First-principles data

Within GGA-PBEsol, Si-site Ge in Cu₂MgSe₄Si (space group Pmn2₁) (1 in 4) is found to have a theoretical maximum gap around the Fermi energy of 0.633 eV and a theoretical electronic gap between occupied and empty levels of 0.633 eV.
Within PBEsol+DMFT, Si-site In (11-fold site) in Ni₂Si (space group P6̄2m) (1 in 9) is found to have a largest paramagnetic-state d-shell local moment at long times of 0.045 μ_B and a largest equal-time local magnetic moment of any d shell of 0.977 μ_B.